With SG4, we obtain for Cu<sub>3</sub>O [P6<sub>3</sub>22] an electronic density of states near the Fermi level (within about 0.2 eV) of 0.183 states/eV per atom.
Calculations on TiV2CN2 [P3m1] with r2SCAN (remark: doubtful: the cells may be in different spin or electronic states, so their differences needn't come from the stated change) yield an electronic density of states near the Fermi level (within about 0.2 eV) of 0.462 states/eV per atom.
With LDA, we obtain for Ti<sub>2</sub>InC [P6<sub>3</sub>/mmc] (-0.75% uniaxial deformation along [0001]) an electronic density of states near the Fermi level (within about 0.2 eV) of 0.305 states/eV per atom, a strain energy E<sub>s</sub> of 0.707 meV per atom and a uniaxial stress (tension positive) of -1.921 GPa.
With r2SCAN+D4, we obtain for KNa<sub>2</sub>Hg<sub>3</sub>SbP [R3m] (lattice fixed to that of KNa<sub>2</sub>Au<sub>3</sub>SbP) an electronic density of states near the Fermi level (within about 0.2 eV) of 0.604 states/eV per atom.
Calculations on ZrTaSe<sub>2</sub>Te<sub>2</sub> [P3m1] (lattice fixed to that of ZrPtSe<sub>2</sub>Te<sub>2</sub>) with rVV10 yield an electronic density of states near the Fermi level (within about 0.2 eV) of 0.620 states/eV per atom.
With optPBE-vdW, we obtain for TaWAs<sub>2</sub> [Imm2] an electronic density of states near the Fermi level (within about 0.2 eV) of 0.387 states/eV per atom and a Fermi-surface average of v<sub>F</sub> of 4.659 10⁵ m/s.
With TPSS, we obtain for Li5Ni [P-62m] (on the lattice of Li5Pd) an electronic density of states near the Fermi level (within about 0.2 eV) of 0.394 states/eV per atom.
With r2SCAN+rVV10, we obtain for Hf<sub>2</sub>TaS<sub>3</sub>Te<sub>3</sub> [P3m1] an electronic density of states near the Fermi level (within about 0.2 eV) of 0.427 states/eV per atom, a Voigt–Reuss–Hill shear modulus of 22.88 GPa, a VRH Young's modulus of 55.83 GPa, a stiffness matrix element C11 of 105.2 GPa, a stiffness matrix element C12 of 22.18 GPa and a stiffness matrix element C13 of 10.19 GPa.